rhombohedral SiSn [R3m, rhombohedral], neutral vacancy on the Sn sublattice (next to 1 Si and 3 Sn), 32-atom simulation cell | SCAN | density of states within about 0.4 eV of the Fermi level: 0.240 states/eV per atom
orthorhombic WTiO4 [Imm2, orthorhombic], substitutional Al impurity at the Ti site, 1 of 4 replaced | PBEsol | density of states within about 0.4 eV of the Fermi level: 0.578 states/eV per atom